crystal & symmetry & method & remark & net magnetic moment μ [μB per atom] \\
\hline
Ca$_2$NiN$_2$ & I4/mmm & DFT-PBEsol & doubtful: it relaxed to a cell whose proportions differ from the given one's by over 8% & 0.00 \\